DFT results

At the transition-state theory on r2SCAN+rVV10 level, the etch step (*O)SiF3 + H(g) → *O• + SiHF3(g) (H• breaking the last Si-O back bond, from the Si side; once the site has reacted with 2 HF) on α-cristobalite SiO2(101) with 4.9 F per nm² (1.63 nm² cell) (remark: this method missed its lab check on barriers; semilocal DFT tends to lower or remove radicals' barriers) shows a log10 of the rate of crossing the barrier in s⁻¹ (from the gas at 1 Torr, per free site, 25 °C) of -30.5, a log10 of the rate of crossing the barrier in s⁻¹ (from the gas at 1 Torr, per free site, 250 °C) of -15.3 and a log10 of the rate of crossing the barrier in s⁻¹ (from the gas at 1 Torr, per free site, 600 °C) of -7.3. According to HSE06-D3//r2SCAN+rVV10, W(CO)$_{6}$ adsorbed on hydroxylated monoclinic HfO$_{2}$($\bar{1}$11), with 2.3 terminal OH, 2.3 bridging OH and 2.3 H$_{2}$O per nm² (coverage 0.76 per nm², intact) (remark: not checked against measurements) has an adsorption energy (negative if bound) of -0.79 eV. According to r2SCAN+rVV10//rev-vdW-DF2, the sublimation 1/2 Al2(C9H10NO)2(Me)4(s) → AlC11H16NO(g) (C9H10NO has SMILES [O-]C1CCCc2cccnc21) (molecular crystal, space group C2, 1 formula unit per primitive cell, an ordered model of a disordered crystal) (remark: the same calculation in rev-vdW-DF2 missed its lab check on differences between like compounds) has a static sublimation energy (no vibrations) of 166.5 kJ/mol and a sublimation enthalpy at 298 K (estimated as the static energy minus 2RT) of 161.5 kJ/mol. According to HSE06 on r2SCAN geometries, an O atom (bonded to 1 Ga and 2 Zn; 2.51 Å from the defect) at interstitial H (charge -1; as H on metal; nearest metals Zn at 1.8 Å, In at 1.9 Å, Zn at 2.5 Å, Ga at 2.8 Å and In at 3.1 Å) in a-InGaZnO$_{4}$ (low density, 5.53 g/cc) (remark: such values missed their lab check; a learned potential made the glass; usually not the lowest form at this charge) has a quadrupole coupling C_Q of ¹⁷O of 5.33 MHz. At the LDA level, antipolar orthorhombic (Pbca) ZrO2 with Y on 12.5% of the cation sites, Si on 6.25% of the cation sites and compensating vacancies on 3.12% of the O sites (stress-free, one quasi-random Zr26Y4Si2O62 cell) (remark: not checked against measurements) shows a shortest edge of the pseudocubic cell of 5.027 Å, a middle edge of the pseudocubic cell of 5.070 Å and a longest edge of the pseudocubic cell of 5.190 Å. At the detailed balance with unit sticking on r2SCAN+rVV10//rev-vdW-DF2 level, SiHCl$_{3}$ on Ru(0001) (remark: the same calculation in rev-vdW-DF2 missed its lab check on binding energies; some starts fell apart, so it may be short-lived) shows a log10 of the desorption rate constant in s⁻¹ (200 °C) of 8.0, a log10 of the desorption rate constant in s⁻¹ (300 °C) of 9.4 and a log10 of the desorption rate constant in s⁻¹ (400 °C) of 10.3. According to r2SCAN+rVV10//rev-vdW-DF2, MoO(CH2CHCH2) adsorbed on Mo(110) precovered with 10.7 O per nm² (1.12 nm² cell) (remark: the same calculation in rev-vdW-DF2 missed its lab check on clean surfaces; the layer rearranges into a higher form than its reference, and a lower one may exist; the layer has a lower arrangement that the search missed) has a formation energy (against Mo(s), CH4(g), H2O(g) and H2(g)) of 2.35 eV and a change in adsorption energy from the clean surface (positive if weaker) of 1.84 eV. According to scalar-relativistic r2SCAN, a pair of neutral Rh and Cs atoms in vacuum (lowest electronic state found, classical scattering by the repulsive part of the potential, Cs striking Rh at rest, by laboratory energy) (remark: not checked against measurements) has a nuclear stopping cross section (at 229 eV) of 592 eV Å², a nuclear stopping cross section (at 687 eV) of 1190 eV Å², a nuclear stopping cross section (at 2292 eV) of 2260 eV Å² and a nuclear stopping cross section (at 6875 eV) of 3680 eV Å². At the transition-state theory on HSE06-D3(BJ)//r2SCAN+rVV10 with a CCSD(T) cluster correction level, the etch step (*Si)(*SiH)2SiF + HCl(g) → (*Si)(*SiH)SiClF + *SiH2 (HCl breaking the Si-Si chain bond) on (110)-oriented silicon in which every top surface atom carries one H atom (1.25 nm² cell) (remark: r2SCAN+rVV10 missed its lab check on barriers) shows a log10 of the rate of crossing the barrier in s⁻¹ (from the gas at 1 Torr, per free site, 25 °C) of -28.0, a log10 of the rate of crossing the barrier in s⁻¹ (from the gas at 1 Torr, per free site, 250 °C) of -14.7, a log10 of the rate of crossing the barrier in s⁻¹ (from the gas at 1 Torr, per free site, 600 °C) of -7.5, a log10 of the rate constant of crossing the barrier in s⁻¹ (from the adsorbed state, 25 °C) of -21.9 and a log10 of the rate constant of crossing the barrier in s⁻¹ (from the adsorbed state, 250 °C) of -7.4. At the r²SCAN level, a substitutional gallium impurity at the silicon site in 4H-carborundum in P6$_{3}$mc, hexagonal (4H polytype, charge -1, on the Si site with 4 C at 1.89 to 1.90 Å) shows a Bader charge of C (mean over 4 atoms 2.0 Å from the defect's centre) of -2.56 e and a Bader charge of Si (mean over 11 atoms 3.1 Å from the defect's centre) of 2.77 e. At the r2SCAN on r2SCAN+rVV10 geometries level, an N atom (bonded to 2 H and N; donating an H bond to O) of intact adsorbed N2H4 on Ir(111), with a quarter layer of O in fcc hollows (2×2) (coverage 0.98 per nm²) shows a Bader charge of N (ground state) of -0.78 e, a Bader charge of N (with the core hole, counting its charge) of -0.96 e and an adsorbate's gain of Bader electrons with the core hole (which overstates the charge transfer) of 0.45. At the r2SCAN with HSE06 band edges level, interstitial Pt in monoclinic ZrO2 in P21/c (with the pure elements as reservoirs) (remark: a lower state may be missing; not checked against measurements) shows a formation energy with Fermi level in mid gap of 3.54 eV and a most stable charge with Fermi level in mid gap of 2 e.